{"formula": "a stack of amorphous Al2O3 between W(110) electrodes with 6.2 more O per nm²", "xc": "LAK", "remark": "one small model of the interface", "Bader electron transfer from oxide to electrode per interface area [per nm²]": -7.80}
{"formula": "MIM capacitor stack with an amorphous HfO2 dielectric, TaN(001) electrodes and 4.8 added O atoms per nm²", "xc": "DFT (PBEsol)", "remark": "one small model of the interface", "Bader electron transfer from oxide to electrode per interface area [per nm²]": -5.42}
{"formula": "a stack of monoclinic HfO2(010) between W(110) electrodes", "xc": "LAK", "remark": "one small model of the interface", "Bader electron transfer from oxide to electrode per interface area [per nm²]": -1.64}
{"formula": "a stack of amorphous HfO2 between TiN(001) electrodes with 5.2 more O per nm²", "xc": "DFT (PBEsol)", "remark": "one small model of the interface", "Bader electron transfer from oxide to electrode per interface area [per nm²]": -5.02}